Mn3Cm2Sb3O14 (C2/m) was studied in r2SCAN+U, where its total magnetic moment equals 8 μB per formula unit and its magnetization equals 0.34 T.
NbIrGe (Pnma) was studied in DFT-r2SCAN, where its real permittivity ε′ at 633 nm equals 8.4 and its ε2 at 633 nm equals 27.
Within r2SCAN+U, BaYCo4O7 (Y-114) (Cmc21) is found to have a net magnetic moment μ of 0.00 μB/atom.
K2In3GaI6 (C2/m) was studied in r2SCAN+rVV10, where its formation energy per atom equals -0.83 eV/atom.
K2EuBr4 (Pbam) was studied in r2SCAN+rVV10, where its distance between the nearest europium and bromine atoms equals 2.97 angstrom and its distance between the nearest potassium and bromine atoms equals 3.24 angstrom.
Within DFT-r2SCAN, Mn3Rh (I4/mmm) is found to have a shortest Mn–Mn distance of 2.68 angstrom and a distance between the nearest manganese and rhodium atoms of 2.70 angstrom.
Within r2SCAN+U, BaMnO(BO3) (Pnma) is found to have a mean-field ordering temperature of 102 K, a Curie-Weiss temperature θCW of 102 K, a magnon bandwidth of 28 meV, a magnon stiffness constant D of 2.8 meV Å² and a micromagnetic exchange constant of 0.05 pJ/m.
Pr2AuP3 (Pnma) was studied in DFT-r2SCAN, where its bulk modulus equals 79 GPa.
Rh2PtSn (P4/mmm) was studied in DFT-r2SCAN, where its average volume per atom equals 15.5 Å3/atom.
Within DFT-r2SCAN, LaZn2Ge (P4/mmm) is found to have a bare intraband plasma frequency ħω_p of 5.33 eV, a minimum unscreened plasma energy over polarizations of 5.23 eV, a ħω of the lowest plasmon of 13.45 eV, a Q_LSP (−ε′/ε″) at 633 nm of 0.67, a total solar absorptance of an opaque surface of 31 % and a T_vis of a 10 nm film of 23 %.
Within DFT-r2SCAN, Ti6PtSn (Pm-3) is found to have a small-sphere absorption in water over the 400–700 nm range of 17 μm²/μm³ and a small-sphere absorption in water over the 700–1350 nm range of 3.3 μm²/μm³.
Bi4MnSe7 (C2/m) was studied in r2SCAN+rVV10 shifted to the HSE06 gap, where its refractive index extrapolated to infinite wavelength equals 3.90, its ion-clamped dielectric constant equals 15.2, its refractive index n (λ = 589 nm) equals 5.45, its long-wavelength Δn equals 0.457, its birefringence at 589 nm equals 1.442 and its direct absorption edge (α = 1 μm⁻¹) equals 1.53 eV.
Within r2SCAN+U, BaV10O17 (C2/c) is found to have a distance between the nearest vanadium and oxygen atoms of 1.75 angstrom and a distance between the nearest barium and oxygen atoms of 2.80 angstrom.
LaIn2Ge2 (P-3m1) was studied in DFT-r2SCAN, where its mean net atomic charge of La from Bader analysis equals 1.50 e, its mean net atomic charge of In from Bader analysis equals 0.29 e and its mean net atomic charge of Ge from Bader analysis equals -1.04 e.
Within DFT-r2SCAN, MgNbO3F (C2/m) is found to have a formation energy per atom of -3.15 eV/atom.
LaRhGeO (P4/nmm) was studied in DFT-r2SCAN, where its plasma frequency ωp equals 2.57 eV, its r.m.s. Fermi speed equals 4.35 ×10⁵ m/s, its ρ0λ product equals 36.4 ×10⁻¹⁶ Ω m², its lowest plasma frequency ωp equals 0.96 eV, its largest principal plasma frequency equals 3.08 eV and its ρλ product along the best axis equals 26.9 ×10⁻¹⁶ Ω m².
Sr4P2Se (Fd-3m) was studied in r2SCAN+rVV10, where its P 3p orbital occupancy per atom equals 5.0, its VBM-referenced center of mass of the occupied P 3p partial DOS equals -0.50 eV, its Se 4p orbital occupancy per atom equals 5.5 and its VBM-referenced center of mass of the occupied Se 4p partial DOS equals -1.72 eV.
Within r2SCAN+U, Y2CrRuO7 (Imma) is found to have an average Bader volume of Y of 12.1 Å3, an average Bader volume of Cr of 7.7 Å3, an average Bader volume of Ru of 10.1 Å3 and an average Bader volume of O of 12.3 Å3.
AgBi3O6 (P21/c) was studied in DFT-r2SCAN, where its me* (5° from [100]) equals 0.88 m0, its electron effective mass me* along the b direction equals 0.96 m0 and its conduction-band effective mass at 5° from the normal to the (001) plane equals 2.1 m0.
Within DFT-r2SCAN, Sc6Ge2TeS3 (C2/m) is found to have a formation energy per atom of -1.59 eV/atom.
Ca2Cu (Pnma) was studied in DFT-r2SCAN, where its ε2 at 3 eV excluding the intraband (Drude) term equals 3.7 and its ε2 at 5 eV excluding the intraband (Drude) term equals 2.9.
Within DFT-r2SCAN, YSc3In4 (Pmma) is found to have an Y 4d orbital occupancy per atom of 2.3, an occupied Y 4d band centre relative to EF of -2.06 eV, a Sc 3d orbital occupancy per atom of 1.9, an occupied Sc 3d band centre relative to EF of -1.51 eV, an In 5s orbital occupancy per atom of 1.2 and an occupied In 5s band centre relative to EF of -6.02 eV.
Within DFT-r2SCAN, Ba3In2Sn7 (R-3m) is found to have an ε2 at 3 eV excluding the intraband (Drude) term of 11 and an ε2 at 5 eV excluding the intraband (Drude) term of 3.8.
Sr2MnHfO6 (Fm-3m) was studied in r2SCAN+U, where its distance between the nearest manganese and oxygen atoms equals 1.90 angstrom, its distance between the nearest hafnium and oxygen atoms equals 2.05 angstrom and its distance between the nearest strontium and oxygen atoms equals 2.79 angstrom.